First-principles data

| Compound | Symmetry | System | Method | Result | expt. |
|---|---|---|---|---|---|
| Ag3VTe4 | P-43m | +2% biaxial strain in the (110) plane | AM05 | lowest optical phonon frequency at Γ (imaginary shown as negative) 38.12 cm^-1 | - |
| V-W compound VW2 | P-3m1, no. 164 | - | HSE06 | mean density of states in a window of roughly ±0.2 eV centred on EF 0.486 states/eV per atom; ⟨vF⟩ 6.113 10⁵ m/s | - |
| magnesium cobalt silicide Mg3Co4Si4 | I-43m, no. 217 | - | r2SCAN | mean density of states in a window of roughly ±0.4 eV centred on EF 0.405 states/eV per atom | - |
| Ca2Ni | I4/mcm | - | r2SCAN | theoretical Eg 0.00 eV | - |
| NaPbTeF | P4/nmm, no. 129 | at 6 GPa | r2SCAN | static εr 42.3 | - |
| Cu2TeBr6 | R-3, no. 148 | - | r2SCAN+rVV10 | enthalpy of formation -0.57 eV atom⁻¹ | - |
| Mg2Zn3O5 | I-4m2 | at 1.5 GPa | HSE06 | theoretical Eg 3.15 eV | Zn0.6Mg0.4O (alloy, wurtzite, P63mc): optical gap 4.35 eV (film, 298 K, direct-gap plot, excitonic edge, barrier layer, optical transmittance) |
| Ba-Ca-Al compound Ba2CaAl | P4/mmm, no. 123 | - | HSE06 | theoretical Eg 0.00 eV | - |
| SnGe5C2 | Cmm2, no. 35 | - | r2SCAN | lowest optical phonon frequency at Γ (imaginary shown as negative) 87.79 cm^-1 | - |
| magnesium selenide | P42/mnm, no. 136 | -0.8% biaxial strain in the (100) plane | r2SCAN | lattice parameter c 4.236 Å; density ρ 3.138 g/cm³; average nearest-neighbor distance 2.551 Å; minimum first-shell coordination distance d_min of Se 2.551 Å; longest Se bond length in the first coordination shell 2.593 Å; εzz (z normal to the (100) plane) 1.339 % | unstrained MgSe (rock salt, Fm-3m): density 4.21 g/cm³ |
| palladium platinum antimonide PdPt2Sb2 | R-3m, no. 166 | +1% uniaxial strain along [1-100] | PBEsol | mean atomic volume 19.6 A^3/atom | - |
| Hf-Mg-Al compound HfMgAl2 | P4/mmm, no. 123 | - | HSE06 | mean density of states in a window of roughly ±0.2 eV centred on EF 0.235 states/eV per atom; ⟨vF⟩ 8.788 10⁵ m/s; polycrystalline shear modulus in the Voigt-Reuss-Hill approximation 73.27 GPa; Young's modulus E in the Hill approximation 174.4 GPa; c11 180.5 GPa; c12 39.17 GPa | - |
| Ti2MoGe2Si4 | C222, no. 21 | - | rVV10 | mean atomic volume 14.8 A^3/atom | - |
| Cs2NaAlBr6 | Fm-3m | - | MS0 | enthalpy of formation -1.70 eV atom⁻¹ | - |
| Mg-Hf-Sn compound MgHf2Sn | P4/mmm, no. 123 | - | HSE12s | mean density of states in a window of roughly ±0.2 eV centred on EF 0.605 states/eV per atom; ⟨vF⟩ 5.745 10⁵ m/s | - |
| SiGe8C | R3m | - | r2SCAN | mean density of states in a window of roughly ±0.2 eV centred on EF 0.060 states/eV per atom | - |